Task: estimate the dielectric-dependent PBE0 result for the interface between B<sub>0.8</sub>Sc<sub>0.2</sub>O<sub>1.5</sub> and 4H-SiC (remark: a learned potential made the glass).
Answer: theoretical insulator gap 8.784 eV

Task: estimate the HSE06 + SOC result for AlAs0.875P0.125/Al0.5625Ga0.4375As0.875P0.125 on GaAs(001).
Answer: electron barrier from the first layer into the second 0.223 eV, hole barrier from the first layer into the second -0.259 eV, theoretical first layer's gap 1.974 eV and theoretical second layer's gap 1.937 eV

Q: What does r2SCAN give for the YAg–3C-SiC(100) interface?
A: The interface energy is 1.36 J/m².

Task: estimate the HSE06 + SOC result for an In<sub>x</sub>Al<sub>1−x</sub>P (x = 0.3125)/ZnSe heterostructure (substrate: GaAs(110)) (remark: this method failed a lab check: barrier for electrons).
Answer: electron barrier from the first layer into the second -0.057 eV